{"formula": "zinc-blende Si0.5Ge0.5", "sg": "F-43m, cubic", "case": "defect pair of the oxygen interstitial and the oxygen interstitial (O_i–O_i), an ordered alloy, charge 0, Cs symmetry, local vibrational mode: the 6th highest of 7, in a phonon gap", "xc": "r2SCAN", "mode kinetic energy fraction on the second of the defect's two O atoms": 0.30, "kinetic energy distribution (KED) fraction for one silicon atom 1.61 Å from the defect's oxygen": 0.30, "kinetic energy distribution (KED) fraction for one germanium atom 1.81 Å from the defect's oxygen": 0.12, "proportion of the vibrational mode's kinetic energy carried by one atom of the defect's oxygen pair": 0.05, "displacement angle θ relative to ⟨111⟩ (other O of the two in the defect) [°]": 0}
{"formula": "GaN", "case": "defect pair of lithium on the gallium site and tin on the gallium site (Li_Ga–Sn_Ga), charge -1, Cs symmetry, local vibrational mode: the 9th highest of 9, in a phonon gap", "xc": "r2SCAN", "kinetic energy distribution (KED) fraction for the Li atom in the defect": 0.38, "modal KE fraction (N neighbour, 2.03 Å from defect Li)": 0.20, "modal KE fraction (N neighbour, 2.04 Å from defect Li)": 0.09, "fraction of the mode's kinetic energy on a nearby Ga atom (larger contribution of 2 such atoms)": 0.07, "fraction of the mode's kinetic energy on a nearby Ga atom (smaller contribution of 2 such atoms)": 0.07, "squared amplitude of the normalized mass-weighted eigenvector on a Sn atom close to the defect": 0.03}
{"formula": "wurtzite AlN", "sg": "P63mc", "case": "Si on Al's site next to Si on Al's site, charge 0, C1 but nearly Cs symmetry, local vibrational mode: the highest of 2, mainly a stretch of N-Si", "xc": "r2SCAN", "remark": "may lie within the host's longitudinal optical band", "modal KE fraction (N neighbour, 1.71 Å from defect Si)": 0.60, "fraction of the mode's kinetic energy on the defect Si atom that is closer to its nearest N": 0.19}
{"formula": "GaP", "case": "beryllium on the gallium site (Be_Ga), charge -1, Td symmetry, local vibrational mode: the 2nd highest of 3, mostly of atoms other than the defect's Be, in a phonon gap", "xc": "r2SCAN", "fraction of the mode's kinetic energy on a P atom 2.22 Å from the defect's Be atom (largest fraction among 4 such atoms)": 0.17, "squared amplitude of the normalized mass-weighted eigenvector on a P atom 2.22 Å from the defect Be, 2nd largest of 4 such values": 0.13, "3rd largest fractional contribution to the mode kinetic energy among the 4 P neighbors 2.22 Å away from the Be of the defect": 0.12, "4th largest fractional contribution to the mode kinetic energy among the 4 P neighbours 2.22 Å away from the Be of the defect": 0.09}
{"formula": "diamond-cubic Ge", "sg": "Fd-3m", "case": "N on Ge's site next to interstitial O, at the measured lattice, charge 0, C1 symmetry, local vibrational mode: the 4th highest of 4", "xc": "r2SCAN", "remark": "the cell may be too small", "kinetic energy distribution (KED) fraction for the O atom in the defect": 0.54, "kinetic energy distribution (KED) fraction for one germanium atom 1.76 Å from the defect's oxygen": 0.21, "kinetic energy distribution (KED) fraction for one germanium atom 1.80 Å from the defect's oxygen": 0.21, "kinetic energy distribution (KED) fraction for the N atom in the defect": 0.03, "displacement angle θ relative to ⟨111⟩ (defect O) [°]": 17}
{"formula": "zinc-blende AlAs", "sg": "F-43m", "case": "C on As's site next to interstitial H, charge -2, C2v symmetry, local vibrational mode: the highest of 14, an asymmetric Al-H-Al stretch", "xc": "r2SCAN", "kinetic energy distribution (KED) fraction for the H atom in the defect": 0.99, "displacement angle θ relative to ⟨110⟩ (defect H) [°]": 1}
{"formula": "zinc-blende GaAs", "sg": "F-43m", "case": "B on Ga's site next to Cu on Ga's site, charge -2, Cs symmetry, local vibrational mode: the 3rd highest of 3", "xc": "r2SCAN", "kinetic energy distribution (KED) fraction for the B atom in the defect": 0.94, "fractional contribution to the mode's kinetic energy from the larger contributor of 2 arsenic atoms 2.20 Å from the defect's boron": 0.02, "fractional contribution to the mode's kinetic energy from the smaller contributor of 2 arsenic atoms 2.20 Å from the defect's boron": 0.02, "displacement angle θ relative to ⟨110⟩ (defect B) [°]": 2}
{"formula": "bixbyite In2O3", "sg": "Ia-3, cubic", "case": "defect pair of molybdenum on the indium site and a native oxygen interstitial (Mo_In–O_i), charge +1, C1 symmetry, local vibrational mode: the 5th highest of 6, mostly of atoms other than the defect's O", "xc": "r2SCAN", "remark": "may lie within the host's longitudinal optical band", "fractional contribution to the kinetic energy of the mode from one oxygen atom located 2.50 Å from the defect oxygen": 0.24, "squared amplitude of the normalized mass-weighted eigenvector on an O atom close to the defect": 0.20, "fractional contribution to the kinetic energy of the mode from one oxygen atom located 2.31 Å from the defect oxygen": 0.07, "kinetic energy distribution (KED) fraction for the O atom in the defect": 0.07, "fractional contribution to the kinetic energy of the mode from one oxygen atom located 2.58 Å from the defect oxygen": 0.02}